Computed values

Cu3Ag (space group Pmm2); LDA; electronic density of states near the Fermi level (within about 0.2 eV) 0.321 states/eV per atom